Simulation summary

Calculations on an As atom (bonded to 1 As at 2.52 Å and 2 Ga at 2.52 to 2.55 Å; 1.5 Å from the defect's centre; 0.8 Å into the GaAs from the interface) at an As dangling bond (backed by two Ga) with added Cl (charge 0; 0.5 Å into the GaAs from the interface) in a stack of Al2O3 on As-terminated GaAs(001) with PBEsol ΔSCF on HSE06 geometries (remark: atoms' shifts narrowly missed their lab check; one small model of the interface; the passivant doesn't stay bonded at the defect; the defect has rebonded away from its first site) yield an As 3d binding energy shift with respect to the same atom without the defect of -0.01 eV, an initial-state component of the As 3d CLS vs. the same atom in the defect-free cell of 0.21 eV and a ΔE_B^final(As 3d), screening term only, vs. the same atom without the defect of -0.22 eV.
Calculations on the atomic P adsorbate on the Si-terminated NbSi2 (10-12) facet (P at 1.0 at./nm², strongest binding site) with rev-vdW-DF2 yield a greatest distance moved by a host atom of 0.61 Å and an elastic strain energy stored in the host lattice of 0.46 eV.
Calculations on the aluminum–vacancy complex (Al_Y–V_O) in cubic yttrium(III) oxide (Ia-3, no. 206) (charge +2, on the Y site with 6 O at 2.25 to 2.33 Å, atom: Y with 5 O at 2.15 to 2.30 Å, 2.4 Å from the defect) with PBEsol ΔSCF on r²SCAN geometries (remark: such values missed their lab check, which had only other elements) yield an Y 3d binding energy shift with respect to the corresponding site in the pristine bulk of 0.78 eV and an Y 3d binding energy minus its site-averaged value in the defect-free lattice of 0.75 eV.
Calculations on the band of the bend of OH bonded to Si (the highest in wavenumber of 3 such; one mode per cell) at the reacting site after the step O-Ru(C5H5)(CO)2* + H2O → O-Ru(OH)(CO)2* + CpH (earlier: RuCpEt(CO)2 binds at O-H and loses Et as C2H6) on α-cristobalite SiO2(101) with 4.9 single silanols per nm² (1.6 nm² cell) with r²SCAN+rVV10 (remark: not checked against measurements; the product may have lower forms) yield an infrared intensity per cell for polarization perpendicular to the surface of 0.7 km/mol.
With r²SCAN+rVV10//rev-vdW-DF2, we obtain for Zn(C2H5)(acac) adsorbed on Pt(111) (acac: acetylacetonate) (remark: the same calculation in rev-vdW-DF2 missed its lab check on binding energies; a bond is so stretched that an adsorbate may be little more than its pieces; a pose with a barely broken bond is lower; some starts fell apart, so it may be short-lived) a ΔG_ads (harmonic approximation, 200 °C, 10 Pa) of -1.68 eV, a ΔG_ads (harmonic approximation, 300 °C, 10 Pa) of -1.35 eV and a ΔG_ads (harmonic approximation, 400 °C, 10 Pa) of -1.03 eV.
Calculations on a shorted thin-film capacitor of wurtzite-structured ZnO(0001) with O-terminated IrO2(101) as top and bottom electrodes (8 cation planes thick, rutile IrO2 strained to fit the film, abrupt single-domain model) with r²SCAN+rVV10 (remark: not checked against measurements) yield a relative change in out-of-plane lattice spacing from bulk to film center at the same in-plane lattice of -0.4 % and a mean out-of-plane polar cation–anion displacement δ_z in the bulk crystal of 0.63 Å.
With HSE06 ΔSCF on r²SCAN geometries, we obtain for the nearest metal to an H on metal at an O vacancy holding one H (charge -1; with two electrons trapped on metals) in non-crystalline In–Ga–Zn oxide with [In]:[Ga]:[Zn] = 2:1:2 (remark: not checked against measurements; a learned potential made the glass; most sites may ionize in a larger cell; some sites aren't minima in HSE06; some sites include a lasting rearrangement of the glass; most sites are probably less stable than at charge +1) an intersite spread in the chemical shift of the In 3d photoelectron binding energy (1σ, restricted to the 10 sites where that atom is In) of 0.19 eV.
With DD-PBE0 on HSE06 geometries, we obtain for the arsenic–fluorine complex (As_Ge–F_O) in rutile germanium oxide (charge +1, spin 1/2, about Cs symmetry, nucleus: O with 1 As at 1.78 Å and 2 Ge at 1.93 to 1.95 Å, 1.78 Å from the atom with the most spin) (remark: this charge is never the stable one) a ¹⁷O isotropic hyperfine coupling constant of -22.8 MHz, an axial component of the ¹⁷O hyperfine tensor, (A∥ − A_iso)/2 of -5.58 MHz, an oxygen-17 quadrupole coupling constant (QCC) of 8.46 MHz and a net spin within the atom's Voronoi cell of 0.028 electrons.
With ωB97M-V/SMD//B3LYP-D4, we obtain for the aqueous cleavage of the Ge-O bond of GeH2(GeH3)-OH (a cluster model of germanium) by water (extra explicit H2O: 3, medium: pure water, mechanism: associative) (remark: this method missed its lab check) a gas-phase electronic contribution to ΔG‡ at 25 °C of 86.4 kJ mol⁻¹, a solvation part of ΔG_act (continuum model, T = 25 °C) of -25.9 kJ mol⁻¹, a zero-point correction to the Gibbs free energy barrier at 25 °C of -0.2 kJ mol⁻¹, a thermal enthalpy contribution to the Gibbs free energy of activation at 25 °C of 0.1 kJ mol⁻¹ and an entropy correction (-TΔS) to the Gibbs activation energy at 25 °C of 41.5 kJ mol⁻¹.
With r²SCAN, we obtain for cubic nickel disilicide (NiSi2) (Fm-3m, no. 225) (fluorite structure, (111)[11-2] shear, other stress components relaxed) a true shear stress at a shear strain of 1.4% of 0.56 GPa, a true shear stress at a shear strain of 3.5% of 1.35 GPa, a true shear stress at a shear strain of 7% of 2.72 GPa, a true shear stress at a shear strain of 10.5% of 4.34 GPa, a true shear stress at a shear strain of 14% of 6.42 GPa and a true shear stress at a shear strain of 17.5% of 9.34 GPa.
With ωB97M-V//r²SCAN+rVV10, we obtain for the reaction O-Hf(C5H5)(NMe2)2* + H2O → O-Hf(C5H5)(NMe2)(OH)* + HNMe2 (co-reactant's ligand exchange; following O-H* + HfCp(NMe2)3 → O-Hf(C5H5)(NMe2)2* + HNMe2; the grafted Hf is bonded to two O and one OH of the surface) on hydroxylated monoclinic ZrO2(001), with 7.5 bridging OH per nm² (1.07 nm² cell) (remark: r2SCAN+rVV10 missed its lab check on barriers; a higher saddle may lie on the way; the barrier may be largely the molecule's release from another site; the saddle may be that of another motion) an E_act, greatest rise from an energy minimum to a first-order saddle point of 1.17 eV, a saddle-point energy relative to the separated reactants of 0.23 eV and a backward barrier, largest climb from a minimum to a saddle of 0.84 eV.
With r²SCAN-D4//ωB97X-D3(BJ), we obtain for the protolytic elimination of C2H6 from Al(C2H5)3 + CH3CH2OH to form Al(CH3CH2O)(C2H5)2 in the gas phase (remark: the same calculation in ωB97M-V missed its lab check on activation energies) a ΔH‡(298 K) relative to separated reactants on the singlet surface of -44.4 kJ mol⁻¹.
Calculations on Co(acac)3 adsorbed on Co/Si-terminated CoSi(100) precovered with 10.2 H per nm² (1.56 nm² cell, acac: acetylacetonate) with r²SCAN+rVV10//rev-vdW-DF2 (remark: the same calculation in rev-vdW-DF2 missed its lab check on clean surfaces; the slab's lower magnetic state isn't used) yield a chemisorption or physisorption energy (negative if bound) of -0.77 eV.
With optB88-vdW on rev-vdW-DF2 geometries, we obtain for an ordered monolayer of the thiol C11H22S (R-SH → RS* + H*, R = undec-10-enyl, H* on a surface anion) on bare rutile TiO2(110) (3.49 molecules per nm², 2 per cell) (remark: not checked against measurements; sensitive to the slab's thickness; protons moved, so the layer isn't quite the equation's product) an average reaction energy per adsorbate (uncoated surface and gas as reference, negative = favourable) of -2.09 eV.
Calculations on a Zn atom (bonded to 5 O; 3.49 Å from the defect) at interstitial H (charge -1; as H on metal; nearest metals Zn at 1.9 Å, In at 1.9 Å, Zn at 1.9 Å, Zn at 3.2 Å and Zn at 3.2 Å) in amorphous In-Zn-O with In:Zn = 1:2 with HSE06 on r²SCAN geometries (remark: such values missed their lab check; a learned potential made the glass; usually not the lowest form at this charge; includes a lasting rearrangement of the glass) yield a nuclear quadrupole coupling constant C_Q of ⁶⁷Zn of 24.4 MHz.
With r²SCAN, we obtain for an O atom (bonded to 2 Ga and 1 Zn; 3.98 Å from the defect) at interstitial H (charge -1; as H on metal; nearest metals Zn at 1.7 Å, Zn at 1.8 Å, Zn at 2.9 Å, Zn at 3.0 Å and Ga at 3.1 Å) in amorphous Ga-Zn-O with Ga:Zn = 1:5 (remark: not checked against measurements; a learned potential made the glass; usually not the lowest form at this charge; without the cell's charged background, about 0.2 eV higher per unit of positive charge; with the core hole its sign may differ) an O 1s XPS binding energy shift (initial-state approximation) referenced to the mean of all O sites in the defect-free film of 0.34 eV and an initial-state oxygen 1s core-electron binding energy minus that of the same atom without the defect of -0.05 eV.